With PBEsol, we obtain for VSiC₂ (space group P3m1, trigonal) (-1% strain applied along the [112̄0] axis) a volume of 10.7 Å³ per atom.
With r2SCAN, we obtain for CdCa₂BaSi₂O₈ (space group P3̄m1, trigonal) (using the BaCa₂MgSi₂O₈ cell parameters) a calculated E_g^dir of 5.378 eV.
Calculations on NiCoRhV (space group Pmmm, orthorhombic) (using the VRhCoPt cell parameters) with LDA yield a density of electronic states g(E) within roughly 0.2 eV on either side of the Fermi level of 0.780 states/eV per atom, a mean Fermi speed of 2.393 10⁵ m/s, a spin polarization near the Fermi level of -48.76 % and a largest single-site spin moment (m_max) of 0.832 μB.
With mBJ, we obtain for ScGeIO6 (space group P312) (remark: doubtful: the cell's symmetry or starting geometry may have kept it from a lower structure) a harmonic mean of the directional hole effective masses of 0.660 mₑ and a 50th-percentile optical transition energy of 8.111 eV.